Computed values

DFT-r2SCAN run on W (space group Pm-3n), O migration by the interstitial mechanism (remark: this method missed its lab check on diffusivities) finished: E_m (3D diffusion, without ZPE) = 1.20 eV, ZPE-corrected migration barrier for 3D diffusion = 1.17 eV
DFT-r2SCAN run on cubic rhodium metal (space group Fm-3m, cubic), diffusion of interstitial O (remark: this method missed its lab check on diffusivities) finished: E_m (3D diffusion, without ZPE) = 1.53 eV, ZPE-corrected migration barrier for 3D diffusion = 1.50 eV
r2SCAN+rVV10 on rescaled r2SCAN geometries run on Ti2N (space group P42/mnm), C migration by the interstitial mechanism, at rest C takes a site of N and pushes that atom out (remark: not checked against measurements; the lowest interstitial has a host atom off its site, which may take a high barrier to reach; in the undisturbed crystal it would dissolve less, bind to vacancies much more strongly and perhaps move faster; reaching this path from the most stable site may cost more) finished: E_m (3D diffusion, without ZPE) = 2.93 eV, E_m for 3D diffusion (incl. r2SCAN ZPE) = 2.90 eV
PBEsol on rescaled r2SCAN geometries run on hexagonal tantalum nitride (space group P-62m, hexagonal), diffusion of interstitial Cl, resting state: Cl_N + kicked-out N (remark: not checked against measurements; the small cell strains the interstitial, raising its energy; the small cell strains the saddle, raising its energy; a lower path may have been missed) finished: E_m (3D diffusion, without ZPE) = 4.01 eV, E_m for 3D diffusion (incl. r2SCAN ZPE) = 4.02 eV
r2SCAN+rVV10 on rescaled r2SCAN geometries run on cubic copper (space group Fm-3m, cubic), diffusion of interstitial F (remark: not checked against measurements) finished: E_m (3D diffusion, without ZPE) = 0.23 eV, E_m for 3D diffusion (incl. r2SCAN ZPE) = 0.22 eV
r2SCAN+rVV10 on rescaled r2SCAN geometries run on Pd2Si (space group P-62m), N migration by the interstitial mechanism (remark: not checked against measurements) finished: E_m (3D diffusion, without ZPE) = 1.79 eV, E_m for 3D diffusion (incl. r2SCAN ZPE) = 1.80 eV
r2SCAN+rVV10 on rescaled r2SCAN geometries run on cubic aluminum (space group Fm-3m, cubic), diffusion of interstitial O (remark: the same calculation in r2SCAN missed its lab check on diffusivities) finished: E_m (3D diffusion, without ZPE) = 1.27 eV, E_m for 3D diffusion (incl. r2SCAN ZPE) = 1.24 eV
RPBE on rescaled r2SCAN geometries run on tetragonal copper dialuminide (space group I4/mcm, tetragonal), diffusion of interstitial Br (remark: not checked against measurements; the small cell strains the interstitial, raising its energy; the small cell strains the saddle, raising its energy; the whole cell distorts at a saddle, so it may depend much on the cell's size; one hop wasn't confirmed by a DFT saddle, so a barrier may be higher) finished: E_m (3D diffusion, without ZPE) = 1.59 eV, E_m for 3D diffusion (incl. r2SCAN ZPE) = 1.57 eV
RPBE on rescaled r2SCAN geometries run on cubic ruthenium aluminide (space group Pm-3m, cubic), diffusion of interstitial B (remark: not checked against measurements) finished: E_m (3D diffusion, without ZPE) = 1.31 eV, E_m for 3D diffusion (incl. r2SCAN ZPE) = 1.26 eV
RPBE on rescaled r2SCAN geometries run on cubic cobalt aluminide (space group Pm-3m, cubic), diffusion of interstitial Cl (remark: not checked against measurements; run without spin, though r2SCAN would give the crystal moments; the small cell strains the interstitial, raising its energy; the small cell strains the saddle, raising its energy) finished: E_m (3D diffusion, without ZPE) = 0.27 eV, E_m for 3D diffusion (incl. r2SCAN ZPE) = 0.26 eV
r2SCAN+rVV10 on rescaled r2SCAN geometries run on trigonal divanadium nitride (space group P-31m, trigonal), diffusion of interstitial H (remark: not checked against measurements; reaching this path from the most stable site may cost more) finished: E_m (3D diffusion, without ZPE) = 1.30 eV, E_m for 3D diffusion (incl. r2SCAN ZPE) = 1.36 eV
r2SCAN on rescaled RPBE geometries run on cubic cobalt (space group Fm-3m, cubic), diffusion of interstitial F, FM (remark: not checked against measurements; this functional tends to overestimate metals' moments) finished: E_m (3D diffusion, without ZPE) = 0.88 eV, 3D diffusion barrier with RPBE zero-point correction = 0.87 eV
r2SCAN+rVV10 on rescaled r2SCAN geometries run on cubic tungsten mononitride (space group Pm-3m, cubic), diffusion of interstitial H (remark: not checked against measurements) finished: E_m (3D diffusion, without ZPE) = 1.84 eV, E_m for 3D diffusion (incl. r2SCAN ZPE) = 1.79 eV
PBEsol on rescaled r2SCAN geometries run on orthorhombic titanium monosilicide (space group Pnma, orthorhombic), diffusion of interstitial N (remark: not checked against measurements) finished: E_m (3D diffusion, without ZPE) = 1.62 eV, E_m for 3D diffusion (incl. r2SCAN ZPE) = 1.61 eV
PBEsol on rescaled r2SCAN geometries run on cubic rhodium aluminide (space group Pm-3m, cubic), diffusion of interstitial Cl (remark: not checked against measurements; the small cell strains the interstitial, raising its energy; the small cell strains the saddle, raising its energy) finished: E_m (3D diffusion, without ZPE) = 0.37 eV, E_m for 3D diffusion (incl. r2SCAN ZPE) = 0.36 eV
PBEsol on rescaled r2SCAN geometries run on Pt (space group Fm-3m), O migration by the interstitial mechanism (remark: the same calculation in r2SCAN missed its lab check on diffusivities; run without spin, though r2SCAN would give the crystal moments) finished: E_m (3D diffusion, without ZPE) = 1.58 eV, E_m for 3D diffusion (incl. r2SCAN ZPE) = 1.55 eV